DFT results

According to r2SCAN+U, PbNi3O6 (R3) has a crystal density of 7.68 g/cm³ and a ΔE vs. competing phases of 70 meV atom⁻¹.

According to r2SCAN+rVV10, Na2CuAs (Cmcm) has a crystal density of 3.76 g/cm³, a ΔE vs. competing phases of -28 meV atom⁻¹ and an E_coh per atom of 2.81 eV per atom.